{"formula": "ZrO2", "sg": "C2/c", "xc": "PBE", "ΔHf [eV atom⁻¹]": -3.38, "expt.": "ZrO2 (baddeleyite, P21/c): formation enthalpy -1097.5 kJ/mol (298.15 K)"}
{"formula": "Ta3Cs2I9", "sg": "C2/m", "xc": "rev-vdW-DF2", "ΔHf [eV atom⁻¹]": -0.77}